{"formula": "anatase TiO2 with 1 Nd for Ti and 1 F for O in 16 formula units", "case": "lowest arrangement found, stress-free, space group P1, the ideal anatase cell's axes a ≤ b", "xc": "DFT-LDA", "remark": "not checked against measurements; includes local shifts around the defects", "mean Ti polar displacement along the a axis [Å]": 0.009, "mean Ti polar displacement along the b axis [Å]": 0.005, "average c-axis polar displacement of titanium atoms [Å]": 0.028}
{"formula": "amorphous In-Ga oxide (In:Ga = 1:5)", "case": "O atom (bonded to 1 In and 2 Ga; 3.11 Å from the defect) at an O vacancy holding one H (charge -1; as H on metal; the missing O was bonded to 1 In and 2 Ga; nearest metals Ga at 1.6 Å, Ga at 2.0 Å, In at 2.2 Å, Ga at 3.3 Å and Ga at 3.3 Å)", "xc": "HSE06 on r2SCAN geometries", "remark": "such values missed their lab check; a learned potential made the glass; metals trap two of the electrons, and in HSE06 such forms are almost never as stable as charge +1", "¹⁷O C_Q [MHz]": -5.46}
{"formula": "cubic sodium chloride (NaCl)", "sg": "Fm-3m, No. 225", "case": "in tension along [100], other stresses relaxed", "xc": "r²SCAN", "dilatation at 9.4% applied strain in tension [%]": 6.8, "dilatation at 10% applied strain in tension [%]": 7.2}
{"formula": "subsurface N (interstitial) at stepped Rh(211)", "case": "the most weakly bound atom of an adsorbed layer of 5.6 N atoms/nm² (4 per cell), with the others left on the surface, most stable site 2.15 to 4.3 Å deep", "xc": "BEEF-vdW on rescaled rev-vdW-DF2 geometries", "remark": "the same calculation in rev-vdW-DF2 missed its lab check on pure metals; reference state: metastable, as a structure with two adatoms bonded lies lower", "energy relative to adsorbed N [eV]": 1.51}
{"formula": "tetragonal Ru2Al3", "sg": "I4/mmm, No. 139", "case": "Os2Al3-type structure, in tension along [110], other stresses relaxed", "xc": "r²SCAN", "small-strain Young's modulus [GPa]": 322}
{"formula": "pre-reaction complex of the gas-phase ligand exchange Ti(CH3)Cl3 + SiH3N(CH3)2 → Ti(N(CH3)2)Cl3 + SiH3CH3", "case": "singlet", "xc": "ωB97M-V//ωB97X-D3(BJ)", "remark": "not checked against measurements", "H − H(separated reactants) at 298 K [kJ/mol]": -37.5}
{"formula": "dimerized (100) face of Si0.5Ge0.5, each dimer carrying OH on its silicon atom and H on its germanium atom, with the OH groups zigzagging from side to side along the row", "case": "surface O atom (bonded to Si, and to Si of the adsorbate; level with the adsorbate-free surface's top heavy atom) beside the adsorbed product of the step O-H* + SiH3(NiPr2) → O-SiH3* + HNiPr2, coverage 0.82 per nm²", "xc": "HSE06 ΔSCF on r2SCAN+rVV10 geometries", "remark": "its lab check passed, but had no case like this; one random arrangement of the alloy; the product may have lower forms", "O 1s binding energy (referenced to the vacuum level of the adsorbate-free surface, calibrated to one measured line) [eV]": 536.04}
{"formula": "aqueous oxidation of the Ge-Ge bond of Ge(OGeH3)(GeH3)2-GeH3 (a cluster model of germanium under its native oxide) by HO2⁻", "case": "3 further explicit waters, etchant at 1 mol/L, multistep oxidation", "xc": "ωB97M-V/C-PCM//B3LYP-D4", "remark": "this method missed its lab check", "complexation free energy at 25 °C (reactant complex minus separated reactants) [kJ/mol]": 29.3, "Gibbs free energy of the intermediate (adduct) relative to the separated reactants at 25 °C [kJ/mol]": 12.3, "free energy of the second transition state (formation of the Ge-O bond with cleavage of the Ge-Ge and O-O bonds) with respect to the isolated reactants at 25 °C [kJ/mol]": 70.9, "ΔG(separated reactants → product complex) at 25 °C [kJ/mol]": -343.2}